Simulation summary

Mg+Ta co-substituted Hf0.5Zr0.5O2 with the tetragonal P42/nmc structure (cation-site fractions: 6.25% Mg, 12.5% Ta), stress-free, Hf13Zr13Ta4Mg2O64 SQS supercell, one configuration; r2SCAN+rVV10 (remark: the tetragonal cell is distorted, and is tetragonal only on average); cell volume normalised by the number of cation sites: 33.05 Å3
wurtzite Al0.67Sc0.33N co-doped with Ca (2.08% of cation sites) and Ti (2.08% of cation sites), zero external stress, single Al30Sc16TiCaN48 SQS cell, concerted ferroelectric switching via layered hexagonal geometry; r2SCAN+rVV10; cell volume per cation at the saddle point: 22.35 Å3; transition-state c/a ratio: 1.298; computed Eg (at the transition state): 1.99 eV
(Li, Hf) co-doped layered hexagonal GaN with 2.08% Li and 4.17% Hf on the cation sites, layers held flat, stress-free, Ga45Hf2LiN48 SQS supercell, one configuration; r2SCAN+rVV10; cell volume normalised by the number of cation sites: 22.42 Å3; c-to-a ratio: 1.415
antipolar o-Hf0.5Zr0.5O2 (Pbca) with 3.12% Ba cation substitution compensated by 1.56% vacancies on the O sublattice, epitaxially strained to the (111) plane of the polar phase at -3% biaxial strain, in its own lowest-energy orientation, single Zr16Hf15BaO63 SQS; r2SCAN+rVV10; cell volume normalised by the number of cation sites: 32.60 Å3; in-plane film stress, averaged over the two in-plane directions (tensile > 0): -11.2 GPa
Pca2₁ ZrO2 with Sr on 6.25% and W on 6.25% of the cation sites, stress-free, Zr28Sr2W2O64 SQS supercell, one configuration; r2SCAN+rVV10; cell volume normalised by the number of cation sites: 34.39 Å3; mean displacement of the anions along the polar axis from the cubic fluorite positions: 0.275 Å
Tb-doped tetragonal (P42/nmc) HfO2 with Tb on 18.8% of cation sites and compensating vacancies on 4.69% of O sites, stress-free, Hf26Tb6O61 SQS supercell, one configuration; r2SCAN+rVV10 (remark: the tetragonal cell is distorted, and is tetragonal only on average; nearer to cubic than to tetragonal); cell volume normalised by the number of cation sites: 33.72 Å3
Pca2₁ HfO2 with La on 6.25% and Ta on 6.25% of the cation sites, Hf28La2Ta2O64 SQS (one configuration), (001) film strained biaxially by 0%, collective polarization reversal with role reversal of polar and spacer layers; r2SCAN+rVV10; cell volume per cation at the saddle point: 33.76 Å3; computed Eg (at the transition state): 4.37 eV
polar orthorhombic HfO2 (space group 29) with cation-site Gd at 6.25% and compensating O vacancies on 1.56% of the O sublattice, film orientation (001), -2% biaxial strain, single quasi-random Hf30Gd2O63 supercell, lowest unconstrained path located for switching 32 formula units; r2SCAN+rVV10 (remark: 4f levels left out); cell volume per cation at the saddle point: 32.80 Å3; computed Eg (at the transition state): 4.00 eV
polar orthorhombic HfO2 (space group 29) with cation-site In at 6.25% and compensating O vacancies on 1.56% of the O sublattice, film orientation (001), 0% biaxial strain, single quasi-random Hf30In2O63 supercell, lowest unconstrained path located for switching 32 formula units; r2SCAN+rVV10; cell volume per cation at the saddle point: 33.39 Å3; computed Eg (at the transition state): 4.10 eV
polar orthorhombic (Pca21) HfO2 with Sc on 12.5% of the cation sites and compensating vacancies on 3.12% of the O sites, (001) film at +2% biaxial strain, one quasi-random Hf28Sc4O62 cell, uniform polarization reversal with the polar and spacer layers swapping roles; r2SCAN+rVV10; cell volume per cation at the saddle point: 34.17 Å3; computed Eg (at the transition state): 3.56 eV
Pca2₁ HfO2 with Al on 12.5% and Mo on 6.25% of the cation sites, zero stress, single Hf26Al4Mo2O64 SQS, homogeneous polarization switching via the tetragonal phase; r2SCAN+rVV10 (remark: the tetragonal structure is distorted); cell volume per cation at the saddle point: 33.08 Å3; computed Eg (at the transition state): 2.28 eV
Pca2₁ HfO2 with Y on 6.25% and Ta on 6.25% of the cation sites, film orientation (001), +2% biaxial strain, single quasi-random Hf28Y2Ta2O64 supercell, lowest unconstrained path located for switching 32 formula units; r2SCAN+rVV10; cell volume per cation at the saddle point: 34.53 Å3; computed Eg (at the transition state): 4.34 eV
Hf0.5Zr0.5O2 in the polar orthorhombic Pca2_1 structure with Sr replacing 3.12% of the cations and O vacancies on 1.56% (compensating) and 1.56% (uncompensated) of the O sites, no applied stress, one quasirandom Zr16Hf15SrO62 supercell, single-domain homogeneous reversal, Pbcm-mediated, O crossing from one side of the cation planes to the other; r2SCAN+rVV10; cell volume per cation at the saddle point: 32.91 Å3; computed Eg (at the transition state): 1.48 eV
polar orthorhombic ZrO2 (space group 29) with cation-site Gd at 12.5% and compensating O vacancies on 3.12% of the O sublattice, epitaxially strained to the (001) plane of the polar phase at 0% biaxial strain, in its own lowest-energy orientation, single Zr28Gd4O62 SQS; r2SCAN+rVV10; cell volume normalised by the number of cation sites: 34.94 Å3; in-plane film stress, averaged over the two in-plane directions (tensile > 0): 0.0 GPa
polar orthorhombic (Pca21) ZrO2 with Zn on 3.12% of the cation sites and Mo on 3.12% of the cation sites, stress-free, one quasi-random Zr30ZnMoO64 cell, lowest unconstrained path found for polarization reversal in 32 formula units; r2SCAN+rVV10; cell volume per cation at the saddle point: 34.02 Å3; computed Eg (at the transition state): 2.70 eV
wurtzite AlN with Si on 6.25% of the cation sites and compensating vacancies on 2.08% of the cation sites, (0001) film at -2% biaxial strain, one quasi-random Al44Si3N48 cell, uniform polarization reversal through the layered hexagonal structure; r2SCAN+rVV10; cell volume per cation at the saddle point: 18.22 Å3; transition-state c/a ratio: 1.508; computed Eg (at the transition state): 3.98 eV